Calculated properties

| formula | symmetry | case | method | remark | substitution energy [eV] |
|---|---|---|---|---|---|
| Li16Nb2N8O | R-3 | carbon dopant on a nitrogen site (C_N) (site 1 of 2), 1 out of 8 | MACE-MPA-0 (machine-learned potential) | - | 3.3 |
| YRu2Si2 | I4/mmm | antimony dopant on a silicon site (Sb_Si), 1 out of 10 | rev-vdW-DF2 | doubtful: it includes the strain energy of another functional's geometry | 1.7 |
| ThTiB4 | Cmmm | hafnium dopant on a thorium site (Hf_Th), 1 out of 4 | SevenNet-0 (machine-learned potential) | - | -0.1 |
| WMoSeTe3 | P3m1 | antimony dopant on a selenium site (Sb_Se), 1 out of 4 | LDA | doubtful: it includes the strain energy of another functional's geometry | 1.6 |
| Hg2AsI | R3m | tellurium dopant on an iodine site (Te_I), 1 out of 7 | PET-MAD-S 1.6 (machine-learned potential) | - | 0.2 |
| HfZrS3Se | P3m1 | bromine dopant on a sulfur site (Br_S) (site 1 of 3), 1 out of 12 | GGA-PBE | doubtful: it includes the strain energy of another functional's geometry | 0.4 |
| WSSe | P-6m2 | Sb substituting for W (next to 6 Se), 1 in 12 | PBE+D3(BJ) | - | 4.7 |
| rutile-type SiO2 | - | gallium dopant on a silicon site (Ga_Si), 1 out of 8 | PET-OMAD-S (machine-learned potential) | - | 4.9 |
| Ru2CoNiAl4 | R-3m | Mn substituting for Ru, 1 in 8 | PW91 | doubtful: it includes the strain energy of another functional's geometry | 1.3 |
| Pd2SiGe | Pmc2_1 | gallium dopant on a silicon site (Ga_Si), 1 out of 8 | GGA-PBE | doubtful: it includes the strain energy of another functional's geometry | -0.5 |
| pyrite CuS2 | - | bromine dopant on a sulfur site (Br_S), 1 out of 16 | PET-OMAD-S (machine-learned potential) | - | 0.8 |
| Ga3AlSb4 | R3m | titanium dopant on a gallium site (Ti_Ga) (site 1 of 3), 1 out of 12 | r²SCAN | doubtful | 1.0 |
| OsO3 | Pm-3m | hydrogen dopant on an oxygen site (H_O), 1 out of 24 | LDA | doubtful: it includes the strain energy of another functional's geometry | 2.8 |
| Ti2HfCN2 | Imm2 | niobium dopant on a titanium site (Nb_Ti) (site 2 of 2), 1 out of 10 | GGA-PBE | doubtful: it includes the strain energy of another functional's geometry | 1.1 |
| Sn3S2Se4 | P3m1 | hafnium dopant on a tin site (Hf_Sn) (site 3 of 3), 1 out of 12 | PET-OMat-S+D3(BJ) (machine-learned potential) | - | -2.4 |
| Nb2W3C2N3 | P-6m2 | P substituting for C, 1 in 8 | GGA-PBE | - | 1.2 |
| Ga3AlO6 | Cm | silicon dopant on a gallium site (Si_Ga) (site 3 of 3), 1 out of 9 | GGA-PBE | doubtful: it includes the strain energy of another functional's geometry | -0.6 |
| MgZnO2 | C2 | gallium dopant on a zinc site (Ga_Zn) (site 3 of 3), 1 out of 9 | PET-OMAD-S (machine-learned potential) | - | -0.2 |
| fluorite-type SrCl2 | Fm-3m | sulfur dopant on a chlorine site (S_Cl), 1 out of 16 | GGA-PBEsol | doubtful: it includes the strain energy of another functional's geometry | 3.5 |
| GaIn3N4 | P-43m | cadmium dopant on a gallium site (Cd_Ga), 1 out of 4 | GGA-PBE | - | 2.9 |
| Bi3SbSe3Te3 | - | arsenic dopant on a selenium site (As_Se) (next to 3 Bi) in a sheet, 1 out of 6 | r2SCAN+D4 | doubtful: it includes the strain energy of another functional's geometry | 1.6 |
| CaZrS3 | Pnma | arsenic dopant on a sulfur site (As_S) (next to 2 Zr), 1 out of 24 | LDA | doubtful: it includes the strain energy of another functional's geometry | 2.6 |
| H4CoO2Cl2 | C2/m | Fe substituting for Co, 1 in 4 | GGA-PBEsol | - | -0.5 |
| pseudocubic CdIn2Se4 | - | sulfur dopant on a selenium site (S_Se), 1 out of 16 | MACE-MPA-0+D3(BJ) (machine-learned potential) | - | -0.1 |
| Cd4SSe2Te | P3m1 | mercury dopant on a cadmium site (Hg_Cd) (next to 1 S and 3 Se), 1 out of 16 | SevenNet-0 (machine-learned potential) | - | 0.9 |
| Na7Al3O8 | P-1 | gallium dopant on an aluminum site (Ga_Al) (site 2 of 3), 1 out of 6 | GGA-PBEsol | - | 2.7 |
| In4GaAlP6 | P1 | Mg substituting for In (site 1 of 4), 1 in 16 | r²SCAN | doubtful: it includes the strain energy of another functional's geometry | 0.3 |
| In3GaP4 | Amm2 | Se substituting for P (next to 2 Ga and 2 In), under +2.25% of biaxial strain in the (001) plane, 1 in 16 | LDA | doubtful: it includes the strain energy of another functional's geometry | 0.0 |
| CdSnP2 | R3m | indium dopant on a tin site (In_Sn), 1 out of 7 | MACE-MPA-0 (machine-learned potential) | - | -0.3 |
| SnGe2O6 | C2/c | antimony dopant on a tin site (Sb_Sn), 1 out of 4 | r2SCAN+rVV10 | doubtful: it includes the strain energy of another functional's geometry | 2.3 |
| Mg2TeSe | P-4m2 | iodine dopant on a tellurium site (I_Te), 1 out of 8 | PET-OMat-S+D3(BJ) (machine-learned potential) | - | 0.3 |
| GaAl2BP4 | Pmm2 | silicon dopant on a boron site (Si_B), 1 out of 4 | GGA-PBEsol | doubtful | -0.6 |